Q: What does vdW-DF2 give for SiH4 adsorbed on the clean TiN(100) surface (coverage 0.86 per nm², intact)?
A: The minimum Si-N distance between adsorbate Si and surface N is 1.78 Å.